- HgZn3Te4 (Cm): PBEsol calculated energy gap 0.57 eV
- Sn5Si4C3 (Cm, monoclinic): PBE calculated energy gap 0.00 eV
- Mg5ZnO6 (Cmmm, orthorhombic), (010) facet, 19.0 Å thin film: HSE06 calculated energy gap 3.95 eV
- B2 IrGa, (110) facet, 4.3 Å thin film: HSEsol calculated energy gap 0.00 eV
- TiSi (Cmmm, orthorhombic), (010) facet, 12.4 Å thin film: PBEsol calculated energy gap 0.00 eV; vs measured: bulk TiSi (Pnma): band gap 0 eV (metallic, no gap)
- β-LiPb (Pm-3m, cubic), (110) facet, 7.4 Å thin film: PBEsol calculated energy gap 0.00 eV
- GeSiO4 (Cmmm, orthorhombic), (100) facet, 9.2 Å thin film: r2SCAN+D3(BJ)-ATM calculated energy gap 3.45 eV
- SnGeO2 (P4mm, tetragonal): rVV10 calculated energy gap 0.94 eV